{"compound": "gaseous BiOCl", "system": "name: chlorooxobismuth", "method": "binary-encounter-Bethe (BEB) theory on Hartree-Fock orbitals with an ωB97M-V threshold", "remark": "not checked against measurements", "total electron ionization cross section at 10 eV [Å²]": 0.00919, "total electron ionization cross section at 12 eV [Å²]": 0.318, "total electron ionization cross section at 15 eV [Å²]": 1.53, "total electron ionization cross section at 20 eV [Å²]": 3.64, "total electron ionization cross section at 30 eV [Å²]": 6.38, "total electron ionization cross section at 50 eV [Å²]": 8.52}
{"compound": "the gas-phase dissociative ionization e⁻ + HfCpMe → HfMe + Cp⁺ + 2 e⁻", "method": "B2GP-PLYP-D3(BJ)//ωB97X-D3(BJ)", "remark": "not checked against measurements", "thermochemical threshold at 0 K [eV]": 12.65}
{"compound": "the gas-phase dissociative electron attachment e⁻ + SnCl2(OH)2 → SnCl2(OH) + OH⁻", "method": "CCSD(T)//ωB97X-D3(BJ)", "remark": "not checked against measurements", "thermochemical threshold at 0 K [eV]": 2.00}
{"compound": "the gas-phase reaction Pb(OEt)4 → Pb(OEt)3 + OEt", "method": "PBE0-D3(BJ)", "d(Pb-O) to the leaving ligand in the reactant [Å]": 2.070, "total WMBO to the leaving ligand": 0.68, "compliance-based force constant of the bond that breaks [N/m]": 241, "Σq_Bader over the atoms of the leaving ligand, reactant state [e]": -0.52, "vertical electronic dissociation energy (unrelaxed fragments) [kJ mol⁻¹]": 212}
{"compound": "amorphous In-Ga-Zn oxide (In:Ga:Zn = 2:2:1)", "system": "O atom (bonded to 1 In, 1 Ga and 2 Zn; 3.49 Å from the defect) at interstitial H (charge +1; as a hydroxyl; nearest metals Ga at 2.3 Å, Ga at 2.5 Å, Ga at 2.5 Å, In at 2.6 Å and Zn at 3.0 Å)", "method": "r2SCAN", "remark": "not checked against measurements; a learned potential made the glass; without the cell's charged background, about 0.2 eV higher per unit of positive charge; with the core hole its sign may differ", "O 1s binding energy shift in the initial-state approximation, relative to the O mean in the pristine film [eV]": 0.34, "defect-induced initial-state shift in the O 1s binding energy of the same atom [eV]": 0.52}
{"compound": "unsupported (111) nanosheet comprising 5 cationic layers of c-HfO2 (Fm-3m)", "system": "H2O uptake: 4 per 44 Å² per face", "method": "r2SCAN+rVV10", "remark": "not checked against measurements; the film left that phase as it relaxed, and what it became depends on the search; some molecules are loosely bound and turn easily; sensitive to the arrangement of H; the k-mesh can miss a band edge", "E_vac − E_VBM at the surface with the higher E_vac [eV]": 5.46, "IE (lower-E_vac face) [eV]": 5.39}
{"compound": "Zr-doped wurtzite GaN with Zr on 6.25% of cation sites and charge-compensating vacancies on 2.08% of cation sites", "system": "cell relaxed to zero stress, single Ga44Zr3N48 SQS, all units switched together via the layered hexagonal phase", "method": "r2SCAN", "remark": "not checked against measurements", "energy barrier for polarization reversal [meV per formula unit]": 386.4, "ΔE between final and initial polarization states, E_final − E_initial, with dopants kept on their original sites [meV per formula unit]": 2.1, "switched charge density along c divided by two (Ps) [μC cm⁻²]": 127.3}
{"compound": "the reactant complex of the gas-phase oxidative addition Ir(C2H4)Cp + NH3 → IrH(C2H4)(NH2)Cp", "system": "singlet", "method": "ωB97M-V//ωB97X-D3(BJ)", "remark": "not checked against measurements", "enthalpy minus the summed enthalpies of the isolated reactants, all at 298 K [kJ mol⁻¹]": -123.0}
{"compound": "gaseous ZrCpBr", "system": "name: bromo(cyclopentadienyl)zirconium", "method": "ωB97X-D3(BJ)", "net Hirshfeld charge on the Zr atom [e]": 0.39, "Hirshfeld charge on the Cp ligand [e]": -0.12, "net Hirshfeld charge on the Br atom [e]": -0.28, "Hirshfeld spin density on Zr": 1.71, "Hirshfeld spin density on the cyclopentadienyl ligand": 0.26, "Hirshfeld spin density on Br": 0.04}
{"compound": "Ru(CO)3(N2)⁻ + CO⁺ ion-pair channel of gas-phase Ru(CO)4(N2) under electron impact", "method": "ωB97M-V//ωB97X-D3(BJ)", "remark": "not checked against measurements; far from the other functionals", "thermochemical threshold at 0 K [eV]": 13.98}
{"compound": "low quartz (SiO2)", "system": "Cu incorporated on the Si sublattice, charge -1, spin 1, about C2 symmetry, nucleus: Si with 4 O at 1.58 to 1.63 Å, 3.14 Å from the atom with the most spin, mean of 2 alike", "method": "HSE06", "net spin within the atom's Voronoi cell [electrons]": 0.005, "p contribution to the site's PAW-sphere spin magnetisation [electrons]": 0.001, "d-orbital spin population in the atom's PAW sphere [electrons]": 0.003}
{"compound": "rutile cell of 8 TiO2 formula units in which 1 Zn and 2 Sb occupy Ti sites", "system": "lowest-energy configuration found, zero stress, space group Imm2, ideal rutile axes a ≤ b", "method": "PBEsol on r2SCAN+rVV10 geometries", "remark": "not checked against measurements", "mean Z*aa(Ti) [e]": 5.61, "⟨Z*bb⟩ of Ti [e]": 5.61, "mean Z*cc(Ti) [e]": 6.50, "mean Z*aa(Sb) [e]": 5.55, "⟨Z*bb⟩ of Sb [e]": 5.55, "mean Z*cc(Sb) [e]": 5.50}
{"compound": "H2O2 adsorbed on a free monolayer of WSe2", "system": "coverage 0.66 per nm², intact", "method": "r2SCAN+rVV10", "deformation energy of the surface [eV]": 0.00, "energy cost of distorting the adsorbate from its free geometry to its adsorbed geometry [eV]": 0.01, "adsorbate-surface interaction energy relative to the deformed fragments [eV]": -0.24, "nonlocal correlation contribution to the adsorption energy (dispersion) [eV]": -0.12, "ΔZPVE upon adsorption [eV]": 0.02, "highest harmonic wavenumber of the adsorbate [cm^-1]": 3680}
{"compound": "dissociative ionization of gaseous MoO2Br2 into MoOBr2 + O⁺ + 2 e⁻ by electron impact", "method": "B2GP-PLYP-D3(BJ)//ωB97X-D3(BJ)", "remark": "not checked against measurements", "thermochemical threshold at 0 K [eV]": 20.06}
{"compound": "the Si vacancy on Hf/Si-terminated C49 HfSi2(001)", "system": "ideal cut", "method": "r2SCAN", "remark": "this method missed its lab check on pure metals' adatoms; this ideal face wouldn't be stable in equilibrium", "hopping barrier along [100] [eV]": 1.04, "total activation energy of diffusion (E_form + E_mig) in the [100] direction, stoichiometric crystal at 300 °C [eV]": 2.02, "hopping barrier along [100] measured from the deepest metastable state on the hop path [eV]": 0.61, "energy barrier to migration at right angles to [100] [eV]": 2.24, "diffusion activation energy normal to [100], including the defect formation energy, for the stoichiometric crystal at 300 °C [eV]": 3.22}
{"compound": "amorphous InGaZnO4 cooled from the melt at 270 K/ps", "system": "O atom (bonded to 1 In, 1 Ga and 2 Zn at 1.98 to 2.15 Å), sample 6, generated by quenching, no defect introduced", "method": "r2SCAN", "remark": "such values missed their lab check; a learned potential made the glass", "nuclear quadrupole coupling constant C_Q of ¹⁷O [MHz]": -2.75, "quadrupolar asymmetry": 0.12}
{"compound": "clean Cu2O(111) surface", "system": "ordered monolayer of the thiol C11H24OS (R-SH → RS* + H*, R = 11-hydroxyundecyl, H* on a surface anion), surface density 4.84 molecules per nm², 3 in each cell", "method": "rev-vdW-DF2", "remark": "this kind of calculation missed its lab check; such tilts were far too large; a non-stoichiometric surface may be more stable; the molecules pull a cation off the surface, and may etch it", "average chain tilt angle with respect to the surface normal [°]": 31.3}
{"compound": "wurtzite GaN", "space_group": "P63mc", "system": "complex of a Ga monovacancy and Mn incorporated on the Ga sublattice, spin-polarized, total moment 4 μB at charge state +1 and 5 μB at charge state 0", "method": "HISS", "remark": "a lower electronic state was found; the spin is unsure; such values missed their lab check", "emission FWHM at 0 K for electron capture in charge state +1 [eV]": 0.56}
{"compound": "Cu", "space_group": "Fm-3m", "system": "Zn_Cu-O_i pair, pair at 1.98 Å in a cell of 108 lattice sites, no bridging host atoms, 5 Cu in the first shell of O", "method": "r2SCAN", "shortest oxygen-copper distance [Å]": 1.98}
{"compound": "a Si dangling bond (backed by three C) with added F near the interface of SiO2 on 4H-SiC(1-100)", "system": "0.3 Å into the 4H-SiC from interface 1", "method": "HSE06", "remark": "one site in one model; the site was built around H, so may be tight; a lower structure may be missing; not checked against measurements", "F binding energy at fixed charge state q = 0 (free-atom reference, positive = bound) [eV]": 6.36, "binding energy relative to an isolated F atom (positive if bound) with the Fermi level at the 4H-SiC valence band maximum [eV]": 4.79, "energy cost of removing the bound F as a free atom with EF at mid-gap of 4H-SiC [eV]": 6.36, "binding energy relative to an isolated F atom with the Fermi level at the conduction band minimum of 4H-SiC (positive = bound) [eV]": 6.18}
{"compound": "clean RuAl(110)", "system": "C atom (bonded to H, N and C, and to Al and Ru of the surface) of intact adsorbed pyridine, surface coverage 1.00 nm⁻²", "method": "r2SCAN+rVV10", "carbon–hydrogen bond length [Å]": 1.13, "carbon–nitrogen bond length [Å]": 1.40, "internuclear distance of the carbon-carbon bond [Å]": 1.47, "C–Al bond length to the surface [Å]": 2.17, "C–Ru bond length to the surface [Å]": 2.31, "height h above the top non-H atom of the adsorbate-free slab [Å]": 1.7}
{"compound": "(100) surface of Si0.5Ge0.5 in the 2×1 reconstruction with one H at each end of every dimer", "system": "etch step (*Si)SiH3 + H(g) → *Si• + SiH4(g) (H• breaking the last Si-Si back bond; once the site has reacted with 2 H2), at a site with one Si that starts bonded to H at 1.48, H at 1.49, H at 1.49 and Si at 2.35 Å, whose 2.35 Å bond breaks, 1.22 nm² cell", "method": "RPBE//r2SCAN+rVV10", "remark": "r2SCAN+rVV10 missed its lab check on barriers; no saddle was found; one random arrangement of the alloy; semilocal DFT tends to lower or remove radicals' barriers", "overall activation barrier including desorption (largest uphill energy difference from any state to a later one) [eV]": 0.00}
{"compound": "4H-SiC", "system": "Ag incorporated on the Si sublattice, Si_h site, net magnetic moment 2 μB when the charge is -1 and 1 μB when it is -2", "method": "HSE06", "remark": "the spin is unsure; such values missed their lab check", "emission FWHM at 0 K for electron capture in charge state -1 [eV]": 0.32, "emission FWHM at 0 K for hole capture in charge state -2 [eV]": 0.33}
{"compound": "gas-phase reaction ScFCl2 → ScCl2 + F", "method": "a collision-limit estimate on CCSD(T)//PBE0-D3(BJ)", "remark": "not checked against measurements", "log10(k∞,max/s⁻¹) at 200 °C": -55.5, "log10(k∞,max/s⁻¹) at 300 °C": -42.9, "log10(k∞,max/s⁻¹) at 400 °C": -34.0}